DFT results

Compound & Symmetry & System & Theory & Remark & Result \\
\hline
rhombohedral Ta$_{2}$NbIn$_{2}$Se$_{6}$ & No. 155 & (10$\bar{1}$1) face, 5.1 Å film & GGA-PBEsol & - & density of states N(E) averaged over approximately E$_{F}$ ± 0.2 eV 0.366 states/eV per atom \\
rhombohedral Al$_{2}$InGa$_{3}$PAs$_{5}$ & No. 146 & - & HSE06 & - & calculated density 4.665 g/cm³; ⟨d$_{NN}$⟩ 2.446 Å; a-axis length 6.969 Å; lattice constant c 19.89 Å; mean bond length at the In site for 4-fold coordination 2.594 Å; mean bond length at the Al site for 4-fold coordination 2.437 Å \\
Ru3Pt & P63/mmc & Pd substituting for Ru, 1 in 18 & r2SCAN+SOC & doubtful: it includes the strain energy of another functional's geometry & substitutional energy 0.40 eV \\
rhombohedral V$_{7}$Zn & No. 166 & - & r²SCAN & - & a-axis length 8.541 Å; lattice constant c 10.11 Å \\
orthorhombic Au$_{3}$Sn$_{2}$ & No. 43 & - & LDA & doubtful: it includes the strain energy of another functional's geometry & ΔE$_{f}$ -0.07 eV atom⁻¹ \\
tetragonal ordered Cd$_{0.2}$Zn$_{0.8}$Se$_{0.8}$Te$_{0.2}$ & No. 119 & (100) face, 6.2 Å film & GGA-PBEsol & - & calculated minimum vertical band gap 1.405 eV \\
A15 V$_{3}$Au & - & titanium at the gold position (Ti$_{\mathrm{Au}}$), 1 in 8 & HSE06 & - & density of states N(E) averaged over approximately E$_{F}$ ± 0.4 eV 0.711 states/eV per atom \\
ZrNi4Ga & F-43m & neutral Ni vacancy, 24-atom cell & GGA-PBEsol & - & density of states N(E) averaged over approximately E$_{F}$ ± 0.4 eV 0.818 states/eV per atom \\
Ba2ZnAl2 & Immm & (010) surface, 6.8 Å film & GGA-PBEsol & - & E$_{vac}$ − E$_{F}$ 2.73 eV \\
orthorhombic Y$_{2}$PdAuAl$_{4}$ & No. 38 & neutral yttrium vacancy (VY) (next to 10 Al, 2 Au, 3 Pd and 2 Y), 32-atom cell, from the pure elements & r²SCAN & - & defect formation energy 3.24 eV \\
tetragonal Hf$_{5}$MoRu$_{4}$ & No. 123 & (101) face, 6.3 Å film & GGA-PBEsol & - & density of states N(E) averaged over approximately E$_{F}$ ± 0.2 eV 0.693 states/eV per atom \\
monoclinic Hf$_{5}$Cr$_{3}$Zn$_{4}$N$_{4}$ & No. 8 & - & HSE06 & - & highest spin moment of any atom 2.985 Bohr magnetons \\
monoclinic TaW$_{3}$S$_{5}$Se$_{3}$ & No. 8 & neutral antisite selenium on the tungsten sublattice (SeW) (site 2 of 3), 24-atom cell, from the pure elements & rVV10 & - & defect formation energy 4.23 eV \\
orthorhombic Ag$_{2}$O$_{3}$ & No. 43 & - & HSE06 & - & calculated widest gap in the density of states around E$_{F}$ 1.946 eV; calculated occupied-unoccupied gap 1.946 eV \\
orthorhombic Mn$_{5}$B$_{3}$ & No. 69 & - & r²SCAN & - & density of states N(E) averaged over approximately E$_{F}$ ± 0.4 eV 0.466 states/eV per atom; spin polarization near E$_{F}$ 49.35 %; highest spin moment of any atom 2.020 Bohr magnetons \\
In4AsSb3 & C2/m & (010) surface, 4.2 Å film & GGA-PBEsol & - & surface energy per unit area 0.45 J m-2 \\
tetragonal Mg$_{3}$Pt$_{12}$Au & No. 123 & lithium at the magnesium position (LiMg) (site 1 of 2), 1 in 6 & HSE06 & - & density of states N(E) averaged over approximately E$_{F}$ ± 0.4 eV 0.626 states/eV per atom \\
monoclinic ordered Sc$_{0.5}$Ga$_{0.5}$N & No. 8 & (010) face, 5.1 Å film & HSE06 & - & CBM depth below vacuum 2.40 eV \\
monoclinic Au$_{7}$Sb$_{3}$ & No. 12 & - & HSE06 & doubtful: it includes the strain energy of another functional's geometry & ΔE$_{f}$ 0.06 eV atom⁻¹ \\
monoclinic Ti$_{8}$GaC$_{4}$ & No. 12 & - & HSEsol+SOC & - & density of states N(E) averaged over approximately E$_{F}$ ± 0.4 eV 0.402 states/eV per atom \\
tetragonal Mn$_{2}$CoAl$_{3}$ & No. 123 & neutral antisite manganese on the aluminum sublattice (MnAl) (12-fold site), 24-atom cell & GGA-PBEsol & - & density of states N(E) averaged over approximately E$_{F}$ ± 0.4 eV 0.660 states/eV per atom; spin polarization near E$_{F}$ -9.32 %; net magnetic moment of the simulation cell (spin only) 19.18 Bohr magnetons; highest spin moment of any atom 2.211 Bohr magnetons \\
MgSn5Te6 & C2/m & (010) surface, 19.8 Å film & rSCAN & doubtful: it includes the strain energy of another functional's geometry & surface energy per unit area 0.30 J m-2 \\
tetragonal Ta$_{2}$RuNiSn$_{2}$ & No. 122 & - & HSE06 & - & polycrystalline shear modulus in the Voigt-Reuss-Hill approximation 84.51 GPa; Hill Young's modulus E$_{H}$ 218.8 GPa; elastic tensor component C$_{11}$ 292.0 GPa; elastic tensor component C$_{12}$ 120.9 GPa; elastic tensor component C$_{13}$ 120.2 GPa; elastic tensor component C$_{33}$ 289.7 GPa \\
hexagonal NiCl$_{2}$ & No. 186 & 2D sheet, 3 layers & HSE06 & - & highest spin moment of any atom 1.604 Bohr magnetons \\